According to rev-vdW-DF2//r2SCAN+rVV10, the reaction Hacac → acac* + H* (by O-H scission; Hacac = acetylacetone (enol)) on clean W(110) surface (1.13 nm² cell) (remark: r2SCAN+rVV10 missed its lab check on barriers) has an activation energy from the adsorbed state of 0.87 eV and a TS energy relative to separated reactants of -1.73 eV.
According to ωB97X-D3(BJ), gaseous Si(GeH3)Cl3 (name: trichloro(germyl)silane) has a zero-point energy of 0.811 eV, a lowest harmonic wavenumber ν̃_min of 91 cm-1 and a maximum harmonic vibrational wavenumber of 2204 cm-1.
At the transition-state theory on r2SCAN+rVV10 level, the reaction [C5HF6O2]* + MoO2Cl2 → Cl* + [C5HF6O2]MoO2Cl at a full inhibitor layer of hexafluoroacetylacetone (enol) (bound by Hhfac + OH* → C5HO2F6* + H2O; 2.7 per nm²), less one molecule per cell, on a-Al₂O₃ (7.2 OH/nm²) (1.11 nm² cell, gas at 10 Pa) (remark: not checked against measurements; from a constrained structure, not a true saddle; one patch of a glass that a learned potential made; the constraint may raise the top; the products lie above the transition state; the slab has a lower form; with estimated vibrations) shows a log10 of the net turnover frequency in s⁻¹ at 250 °C, neglecting competing reactions of -7.3, a log10 of the net turnover frequency in s⁻¹ at 400 °C, neglecting competing reactions of -6.3 and a log10 of the net turnover frequency in s⁻¹ at 550 °C, neglecting competing reactions of -5.6.
According to B2GP-PLYP-D3(BJ)//ωB97X-D3(BJ), gaseous SeH(OtBu) (name: (tert-butoxo)hydridoselenium) (remark: not checked against measurements) has an IP_vert of 8.77 eV, an AEA of 0.61 eV and a VDE of the anion of 2.44 eV.
At the HSE06-D3(BJ)//r2SCAN+rVV10 level, the etch step (*Si)GeCl3 → *SiCl + GeCl2(g) (GeCl2 leaving; once the site has reacted with 2 HCl) on Si₀.₅Ge₀.₅(100)(2×1) with two Cl per dimer (one on each atom) (at the Ge that starts bonded to Cl at 2.15, Cl at 2.16, Cl at 2.16 and Si at 2.45 Å, whose 2.16 Å bond breaks, whose 2.45 Å bond breaks, 1.22 nm² cell) (remark: r2SCAN+rVV10 missed its lab check on desorption; includes the strain of a crowded layer; may include the relief of strain in an etched pit; one random arrangement of the alloy) shows an energy change on reaction to the separated products of 0.33 eV and an E_des of the gaseous product of 0.49 eV.
According to ωB97M-V//ωB97X-D3(BJ), gaseous AlCl(NEt2) (name: chloro(diethylamido)aluminium) (remark: not checked against measurements) has an IP_vert of 7.66 eV, an IP_ad of 6.30 eV, an electron affinity at the fixed neutral geometry of 1.23 eV, an AEA of 1.87 eV and a VDE of the anion of 2.29 eV.
According to ωB97M(2)//PBE0-D3(BJ), the gas-phase reaction Al(C2H5)F2 → Al(C2H5)F + F (remark: not checked against measurements) has a ΔH_rxn at 298 K of 654.1 kJ/mol.
At the harmonic transition-state theory on RPBE//rev-vdW-DF2 level, the MoSi₂(101̄1) surface reaction SiClF₃* → SiF₃* + Cl* (hexagonal crystal structure, Si-terminated slab) shows a log10 of the reverse rate constant in s⁻¹ at 300 °C, per site at unit coverages of 2.1 and a log10 of the reactive sticking coefficient at 300 °C of -13.4.
At the rev-vdW-DF2 level, PdF3 (R-3c) (remark: not checked against measurements; counts from a falsely ferromagnetic state of an element; open d shells are described poorly without a U) shows a harmonic-phonon reaction enthalpy for formation from solid Pd and F₂ gas (298 K, 1 bar) of -1.302 eV/atom.
According to HSE06, interstitial H in amorphous In-Zn oxide (In:Zn = 1:2) (mean over 9 sites with 1 In + 2 Zn around the hydroxyl's O) (remark: a learned potential made the glass; not checked against measurements) has a lowest single-hop barrier for proton transfer to another O, charge +1 of 0.74 eV.
According to r2SCAN+rVV10, the band of the bend of SiH bonded to two Si and Sn (the higher in wavenumber of 2 such; one mode per cell) at the reacting site after the step SiH4(g) → SiH3* + H* (at the two atoms of one dimer (bare Si and bare Sn)) on bare silicon (001) surface with a 2×1 reconstruction (2.4 nm² cell) (remark: the product may have lower forms) has a vibrational frequency in the harmonic approximation of 622 cm-1 and a harmonic frequency ω of the deuterated analog (D for H) of 464 cm-1.
According to r2SCAN on r2SCAN+rVV10 geometries, W in place of Hf at the 180° domain wall on (010) in polar orthorhombic (Pca21) HfO2 (with the tetragonal pattern reversed and the polar layers in register, which is locally Pbca, charge +2, defect at (0, 0, 0) of the non-polar parent's cell, one defect per 53 Å² of wall, wall moving with oxygen crossing the cation plane) (remark: not checked against measurements; uncorrected for its images' field, which can attract the wall) has an activation energy for the domain wall to step through the defect (easier direction) of 0.973 eV, a domain-wall step barrier through the defect, harder direction of 1.015 eV, an overall DW propagation barrier across the defect site (easier direction) of 1.193 eV and a maximum cumulative energy rise as the domain wall passes the defect, harder direction of 1.195 eV.
According to LAK on r2SCAN geometries, an O atom (bonded to 1 Ga and 2 Zn at 1.87 to 1.96 Å) in amorphous gallium zinc oxide with an atomic Ga:Zn ratio of 1:5 (defect-free, quenched sample 1) (remark: such values missed their lab check; a learned potential made the glass) has a ¹⁷O quadrupolar coupling constant C_Q of 3.21 MHz.
According to ωB97X-D3(BJ), the gas-phase oxidative addition Cu(hfac) + SiH4 → CuH(SiH3)(hfac) (hfac: hexafluoroacetylacetonate) (remark: a species has a lower, rearranged form; a species is a high-lying triplet, not what would really form) has a silicon–hydrogen distance across the broken bond in the product of 2.58 Å, a Si–H Mayer bond order in the product (broken bond) of 0.05, a length of the newly formed Cu–Si bond in the product of 2.49 Å, a Cu–Si Mayer bond order in the product (new bond) of 0.46, a length of the newly formed Cu–H bond in the product of 1.54 Å and a Cu–H Mayer bond order in the product (new bond) of 0.81.
At the B2GP-PLYP-D3(BJ)//ωB97X-D3(BJ) level, the gas-phase dissociative electron attachment e⁻ + MoMeF5 → MoMeF4 + F⁻ (remark: not checked against measurements) shows a thermochemical threshold E_th(0 K) of -0.14 eV.
According to rev-vdW-DF2, Al(C₂H₅)F₂(ads) on NiAl(110) with Al/Ni termination (remark: this method missed its lab check on binding energies) has an adsorption free energy in the harmonic approximation at 200 °C and 10 Pa of -0.44 eV, an adsorption free energy in the harmonic approximation at 300 °C and 10 Pa of -0.16 eV and an adsorption free energy in the harmonic approximation at 400 °C and 10 Pa of 0.11 eV.